PET-OMat-S (machine-learned potential) predicts that Al4NP2Sb [No. 38] has a lowest Γ-point phonon frequency excluding acoustic modes (imaginary reported as negative) of 51.70 1/cm.

PET-MAD-S 1.6 (machine-learned potential) gives ordered Sn0.75Ge0.25Se [No. 160] a lowest Γ-point phonon frequency excluding acoustic modes (imaginary reported as negative) of 48.51 1/cm.

PBEsol predicts that CsBe4Sb3 [No. 123] has a lowest Γ-point phonon frequency excluding acoustic modes (imaginary reported as negative) of -87.42 1/cm.

PBEsol gives Sr2Ni2As2N [No. 12] a lowest Γ-point phonon frequency excluding acoustic modes (imaginary reported as negative) of 78.90 1/cm.

PET-OMat-S (machine-learned potential) predicts that ReMoP2 [No. 194] has a lowest Γ-point phonon frequency excluding acoustic modes (imaginary reported as negative) of 81.87 1/cm.

PET-OMat-S (machine-learned potential) gives MgVPO6 [No. 8] a lowest Γ-point phonon frequency excluding acoustic modes (imaginary reported as negative) of -317.6 1/cm.

MACE-MPA-0 (machine-learned potential) predicts that Pr2Hf2O5S2 [No. 139] has a lowest Γ-point phonon frequency excluding acoustic modes (imaginary reported as negative) of 47.18 1/cm.

PET-OMat-S (machine-learned potential) gives WMoPAs3 [No. 8] a lowest Γ-point phonon frequency excluding acoustic modes (imaginary reported as negative) of 134.3 1/cm.